First-principles data

r2SCAN meta-GGA gives an Ag contact to In2AsP (110) an interface energy of 0.72 J/m².
r2SCAN+rVV10 with HSE06 band edges predicts that the cubic GaSb (110)/cubic TiNiSn (110) heterojunction has a valence offset (film less substrate) of 0.13 eV and a conduction offset (film less substrate) of 0.15 eV.
r2SCAN+rVV10 with HSE06 band edges predicts that the hexagonal Zr3Al3C5 (0001)/cubic Bi12GeO20 (110) interface (remark: this method failed a lab check: a barrier's change between two metals on one substrate) has a hole barrier of 2.05 eV.
r2SCAN+rVV10 gives a cubic MgO (100)/tetragonal CdSiAs2 (101) junction a work of separation of 0.30 J/m², a shortest distance across of 2.36 Å and an interface dipole of -0.79 eV.
r2SCAN+rVV10 predicts that Rh (111) bonded to rutile-type TiO2 (101) has a spacing of 1.72 Å.
r2SCAN+rVV10 with HSE06 band edges gives the cubic Ge (110)/cubic BeTe (110) heterojunction a valence offset (film less substrate) of 1.11 eV.
r2SCAN+rVV10 with HSE06 band edges gives the trigonal SiO2 (01-11)/cubic PbS (110) heterojunction a valence offset (film less substrate) of -3.57 eV.
r2SCAN+rVV10 with HSE06 band edges gives P42/mmc PtS(101) on P21 HfZrO4(001) [ferroelectric hafnia (100)] a valence offset (film less substrate) of 3.15 eV and a conduction offset (film less substrate) of -1.00 eV.
r2SCAN+rVV10 with HSE06 band edges predicts that the tetragonal CdGeAs2 (100)/tetragonal CdSnP2 (100) heterojunction, lattice match 3 (remark: not checked against measurements) has a valence offset (film less substrate) of 0.44 eV and a conduction offset (film less substrate) of -0.30 eV.
r2SCAN meta-GGA predicts that Ni substituting for Ti at the C54-TiSi2(010)/Si(001) interface (0.67·10¹⁴ at./cm²) (remark: another sort of site lies lower; an idealized interface; this method failed its lab check) has a shift of the electron barrier (doped less clean) of 0.04 eV.
r2SCAN with HSE06 band edges gives a ZrVSi contact to c-BN (001) (remark: this method failed its lab check) an electron barrier of 3.15 eV and a hole barrier of 2.63 eV.
r2SCAN+rVV10 gives a tetragonal Ir3Si (001)/TiO2 (112) (I4_1/amd) junction (remark: this method failed a lab check: work of separation) a work of separation of 1.75 J/m².
r2SCAN meta-GGA predicts that Sn in place of Si at the interface of WSi2(110) on Si(111) (1.95×10¹⁴ per cm²) (remark: the contact is strongly strained; an idealized interface; this method failed its lab check) has an energy relative to the main interface site (in place of Si, in the interior of Si) of 0.30 eV, an energy relative to the main interface site (in place of Si, in the sixth atomic layer of Si) of 0.28 eV, an energy relative to the main interface site (in place of Si, in the third atomic layer of Si) of 0.18 eV, an energy relative to the main interface site (in place of Si, in the second atomic layer of Si) of 0.00 eV, an energy relative to the main interface site (in place of Si, in the first atomic layer of Si) of 0.09 eV and an energy relative to the main interface site (in place of Si, in the interior of WSi2) of 2.45 eV.
r2SCAN+rVV10 gives Pbcn V2C(111) on P2/c LuTaO4(11-1) (remark: this method failed a lab check: work of separation) a work of separation of 2.30 J/m².
r2SCAN+rVV10 with HSE06 band edges predicts that Au (111) bonded to CaF2 (111) has an electron barrier of 4.62 eV.
HSE06 with r2SCAN's spin-orbit shift gives PtSeTe on MoTeS (remark: unreliable, as it has next to no gap) a calculated lower sheet's gap of 1.490 eV and a calculated upper sheet's gap of 1.131 eV.